Computed values

underdense amorphous InGaZnO₄ of density 5.24 g/cm³, Ga atom (bonded to 4 O; 3.62 Å from the defect) at an O vacancy holding one H (charge -1; as H on metal; the missing O was bonded to 2 In, 1 Ga and 1 Zn; nearest metals Zn at 1.8 Å, Ga at 1.9 Å, In at 2.0 Å, In at 2.6 Å and In at 3.8 Å) / r2SCAN (remark: not checked against measurements; a learned potential made the glass; it may ionize in a larger cell; metals trap two of the electrons, and in HSE06 such forms are almost never as stable as charge +1; without the cell's charged background, about 0.2 eV higher per unit of positive charge; with the core hole its sign may differ) / Ga 1s binding energy shift without final-state effects, relative to the Ga average in the defect-free film 0.17 eV / Ga 1s binding energy shift in the initial-state approximation, relative to the same atom without the defect -0.04 eV